HSE06 run on Ga4 Ge3 N10 Zn3 [P21] finished: calculated band-gap energy = 3.04 eV